Calculated properties

* Ru(10$\bar{1}$0) (P6$_{3}$/mmc)/TaRuSb(110) (F$\bar{4}$3m) interface: r2SCAN+rVV10 (remark: this method failed a lab check: work of separation) work of separation W$_{sep}$ 4.18 J/m2
* Fm-3m Na2Te(110) on I4/mmm Ba2ZrS4(001): r2SCAN+rVV10 work of separation W$_{sep}$ 0.59 J/m2, shortest interatomic distance across the interface 2.74 Å, interface dipole potential 0.51 eV
* S-terminated Ti$_{2}$SC(0001)–RuAl(110) interface: r2SCAN+rVV10 work of separation W$_{sep}$ 2.22 J/m2, adhesion work (no more than twice the surface energy of the metal) 2.22 J/m2, contact angle 100 deg, equilibrium interfacial distance d$_{0}$ 2.01 Å
* Ir(111) on Ti-ended PbTiO3(100) (tetragonal perovskite structure): r2SCAN+rVV10 (remark: this method failed a lab check: a work of adhesion's change between two substrates) work of separation W$_{sep}$ 1.62 J/m2, adhesion work (no more than twice the surface energy of the metal) 1.62 J/m2, contact angle 116 deg